Calculated properties

| Crystal | Space group | System | Theory | Result |
|---|---|---|---|---|
| tetragonal La2Ni4AgP3 | P-4m2, No. 115 | - | r²SCAN | unit-cell parameter a 4.108 angstrom; unit-cell edge length c 9.496 angstrom |
| tetragonal CaScIn6 | P4/mmm, No. 123 | neutral scandium vacancy (V_Sc), 32-atom cell | r²SCAN | average nearest-neighbor outward relaxation at the defect site -0.062 angstrom; largest displacement of a host atom 0.087 angstrom |